First-principles data

vdW-DF-C09 predicts that Al6TaV (space group P4/mmm) (remark: doubtful: the average over energy may be far from the value at the Fermi level itself, and can even change the other way) has an electronic density of states near the Fermi level (within about 0.2 eV) of 0.185 states/eV per atom.